Simulation summary

According to TM, Sn substituting for Zn (site 2 of 2) in CdHg2Zn2Te5 (P1) (1 in 6) (remark: doubtful: it includes the strain energy of another functional's geometry) has a substitution energy of 0.8 eV.
According to r²SCAN, SrGeS3 (Pm-3m) has a Poisson's ratio (Voigt–Reuss–Hill average) of 0.280, a longitudinal sound velocity vl (polycrystalline) of 5.413 km s⁻¹, a transverse elastic wave velocity in the polycrystal of 2.992 km s⁻¹ and a Debye temperature (elastic) of 354.7 K.
At the HISS level, the (11-20) face of Cs2K2HgSb2 (R-3m) (15.2 Å thick film) shows a conduction band minimum below the vacuum level of 2.0 eV.
At the HSE06 level, Zr6CuTe2 (P-62m) shows an electronic density of states near the Fermi level (within about 0.2 eV) of 0.383 states/eV per atom.
According to HSE06, the (010) face of InGa2AsSb2 (Imm2) (12.9 Å thick film) has a calculated band gap of 1.2 eV.
At the PBEsol level, a neutral vacancy on the Ba sublattice (VBa) in Ba2Pd6GeAs (R-3m) (supercell size: 30 atoms, reference: pure elements) shows an E_f of 3.7 eV.
According to PBEsol, a neutral N self-interstitial (N(i)) in TaMoCN (P3m1) (calculated in a cell of 32 atoms) has an electronic density of states near the Fermi level (within about 0.4 eV) of 0.326 states/eV per atom.
According to WC, CoSi (R-3m) has a magnetization M of 0.2 Bohr magnetons per atom.